DFT results

When monoclinic Bi2Sb2Se3Te3 in Cm is calculated with PBE, the unit cell dimension a is 21.33 angstrom, the lattice parameter b is 4.254 angstrom, the lattice parameter c is 7.352 angstrom, the ρ is 6.410 g/cm^3, the average nearest-neighbour interatomic distance is 2.908 angstrom and the β (conventional cell) is 95.68 deg.

When Ge2SbAlS5 in P3m1 is calculated with rev-vdW-DF2, the unit cell dimension a is 3.738 angstrom, the lattice parameter c is 15.24 angstrom, the ρ is 4.089 g/cm^3, the average nearest-neighbour interatomic distance is 2.585 angstrom and the average layer-to-layer distance is 15.24 angstrom.

We ran PBE on the point defect Se_S in tetragonal ZrSiS (zirconium silicon sulfide) in P4/nmm (substitution level 1/8) and found that its unit cell dimension a is 3.567 angstrom, its lattice parameter c is 8.182 angstrom, its mean dopant-site bond length (CN = 5) is 2.761 angstrom and its change in cell volume per atom is 1.188 %.

We ran r2SCAN on the point defect Sn_In in monoclinic In2GaAl2Sb5 in Cm (substitution level 1/6) and found that its unit cell dimension a is 7.741 angstrom, its lattice parameter b is 22.49 angstrom, its lattice parameter c is 4.472 angstrom, its mean dopant-site bond length (CN = 4) is 2.870 angstrom and its change in cell volume per atom is 1.092 %.

We ran r2SCAN on Hf substituting for Sc in ScZrGa2Ge2 in C2 (1 in 6) and found that its unit cell dimension a is 3.874 angstrom, its lattice parameter b is 13.95 angstrom, its lattice parameter c is 3.962 angstrom, its mean dopant-site bond length (CN = 12) is 2.970 angstrom and its change in cell volume per atom is -0.116 %.

We ran r2SCAN on YScInN3 in Imm2 and found that its unit cell dimension a is 3.322 angstrom, its lattice parameter b is 4.723 angstrom and its lattice parameter c is 9.880 angstrom.

We ran LDA on FeSi-type ruthenium monosilicide and found that its unit cell dimension a is 4.664 angstrom. When it is measured, a = 4.703 Å (FeSi type).

When VMnB8 in P2/m is calculated with PBE, the unit cell dimension a is 4.740 angstrom, the lattice parameter b is 2.877 angstrom, the lattice parameter c is 5.477 angstrom, the ρ is 4.277 g/cm^3, the average nearest-neighbour interatomic distance is 1.805 angstrom and the β (conventional cell) is 90.07 deg.

When As substituting for P (next to 6 Ti) in TiWCP in P-6m2 (1 in 8) is calculated with PBE, the unit cell dimension a is 3.195 angstrom, the lattice parameter c is 11.45 angstrom, the mean dopant-site bond length (CN = 6) is 2.558 angstrom and the change in cell volume per atom is 0.725 %.

When monoclinic WMoO6 in Pm is calculated with rev-vdW-DF2, the unit cell dimension a is 3.842 angstrom, the lattice parameter b is 3.740 angstrom and the lattice parameter c is 7.290 angstrom.

When InGa3As4 in Amm2 is calculated with r2SCAN, the unit cell dimension a is 4.082 angstrom, the lattice parameter b is 8.176 angstrom, the lattice parameter c is 11.58 angstrom, the ρ is 5.359 g/cm^3, the average nearest-neighbour interatomic distance is 2.476 angstrom and the average bond length from Ga to its 4 closest atoms is 2.477 angstrom.

We ran r²SCAN+rVV10 on the point defect As_Te (site 3 of 7) in trigonal Mo4SeTe7 in P3m1 (substitution level 1/21) and found that its unit cell dimension a is 3.513 angstrom, its lattice parameter c is 27.75 angstrom, its mean dopant-site bond length (CN = 3) is 2.523 angstrom and its change in cell volume per atom is -1.501 %.